DFT results

DFT (PBEsol) gives the (11-20) surface of SrGaAl [P-6m2] (8.7 Å film) a vacuum work function of 3.61 eV. DFT (PBEsol) gives the (110) facet of Co1 Cu2 [I4/mmm, no. 139] (5.2 Å film) a vacuum work function of 4.71 eV. DFT (PBE) gives the (11-20) facet of ordered Hf<sub>0.5</sub>Zr<sub>0.5</sub>N [P-6m2, no. 187] (4.8 Å film) a vacuum work function of 3.70 eV. DFT (PBE) predicts that the Al<sub>Mn</sub> defect in a sheet of Bi2 Mn1 Te4 (1 in 4) has a vacuum work function of 4.21 eV. DFT (PBE) predicts that the (110) facet of Cr1 N2 W1 [I4mm, no. 107] (7.8 Å film) (remark: doubtful) has a vacuum work function of 4.04 eV. DFT-LDA predicts that a (001) slab of Cu1 Ni1 (about 8 Å thick ({311} on the underlying cubic axes), with Ag for the outermost Cu) has a vacuum work function of 4.74 eV. DFT (PBEsol) predicts that the (110) facet of Mn1 Zn1 [Pm-3m, no. 221] (4.2 Å film) has a vacuum work function of 4.52 eV. In experiments on InSb (F-43m), the work function is 4.77 eV (300 K, photoelectric emission). optB86b-vdW gives the (010) facet of InSb (indium monoantimonide) [Pmmn, no. 59] (15.2 Å film) a vacuum work function of 4.44 eV. DFT (r2SCAN) predicts that the (110) surface of CoCuAl [F-43m] (7.9 Å film) (remark: doubtful: the cells may differ in a second way, such as a distortion that only some of them made, so their differences needn't come from the stated change) has a vacuum work function of 3.88 eV. RPBE gives Br substituting for Se in a sheet of NbSSe (8.33% Br) (remark: doubtful) a vacuum work function of 5.70 eV. PW91 gives the (001) facet of Ni3 Sn2 [Pnma, no. 62] (4.1 Å film) a vacuum work function of 4.34 eV. DFT (PBEsol) predicts that a (110) film of LaAu2 (about 8 Å thick, with In for the outermost Au) has a vacuum work function of 3.44 eV.